* (101) surface of α-cristobalite SiO₂ with 4.9 Q³ silanols/nm², band of the Si-O stretch of OH bonded to Si (mixed with the bend of OH bonded to Si; motion of the slab's own bonds; the 3rd highest in wavenumber of 3 such; one mode per cell) at the reacting site after the step O-H* + SiPh(OMe)3 → O-SiPh(OMe)2* + MeOH, 1.6 nm² supercell: DFT-PBEsol (remark: not checked against measurements; another conformer than in r2SCAN+rVV10; the product may have lower forms) out-of-plane IR intensity per cell 54 km/mol